Simulation summary

Task: estimate the PBE0-D3(BJ)/SMD//B3LYP-D4 result for water attack on cluster-modeled SiO<sub>2</sub> (Si(OH)F<sub>2</sub>-OSiH<sub>3</sub>) with Si-O bond rupture in aqueous solution (1 extra explicit H2O, pure water, associative mechanism) (remark: this method missed its lab check).
Answer: reactant-complex free energy at 25 °C, referenced to the free reactants 6.0 kJ mol⁻¹, ΔG<sub>TS1</sub> relative to the sum of the isolated reactants (Si–O bond making, T = 25 °C) 30.3 kJ mol⁻¹, relative free energy ΔG of the adduct IM1 at 25 °C (separated reactants taken as zero) 28.7 kJ mol⁻¹, Gibbs energy ΔG of transition state 2 (transfer of hydrogen) relative to the infinitely separated reactants at 25 °C 66.8 kJ mol⁻¹, second-intermediate free energy referenced to the free reactants (adduct, 25 °C) 56.7 kJ mol⁻¹ and relative free energy ΔG of the adduct INT3 at 25 °C with the separated reactants as reference 43.7 kJ mol⁻¹